Computed values

| Formula | System | Method | Remark | Initial-state chemical shift of the Zn 1s binding energy from its mean in the defect-free film [eV] | Zn 1s BE shift (initial state only, same atom, defective minus pristine) [eV] |
|---|---|---|---|---|---|
| amorphous InGaZnO4 | Zn atom (neighbours O at 1.91, 2.01 and 2.03 Å; H at 1.67 Å; nearest metal Zn at 2.98 Å; 1.67 Å from the defect) at interstitial H (charge -1; as H on metal; nearest metals Zn at 1.7 Å, Zn at 1.7 Å, Zn at 2.6 Å, Zn at 2.8 Å and Zn at 3.3 Å) | DFT (r2SCAN) | not checked against measurements; a learned potential made the glass; usually not the lowest form at this charge; includes a lasting rearrangement of the glass; without the cell's charged background, about 0.2 eV higher per unit of positive charge; with the core hole its sign may differ | 0.45 | 0.42 |